DFT-LDA predicts that K₂HgSnCl₆ (P4/mmm, No. 123) (on the lattice of K2PbSnCl6) has an average DOS within approximately ±0.2 eV of the Fermi level of 0.072 states/eV per atom.